Within HSE, a (13-40)-oriented surface of trithallium phosphate (Tl3PO4) (P63) (half a layer of Tl2O2 termination above 2 Tl, PO, 2 O, half a layer of Tl2O2 and 2 Tl, from the bulk band edges) is found to have an E_vac − E_CBM of 2.0 eV.
Within HSE, a (103)-oriented BiSbS3 surface (Pnma) (S (out of BiSbS) termination above Sb, BiS, S and S, from the bulk band edges) is found to have an E_vac − E_CBM of 3.9 eV.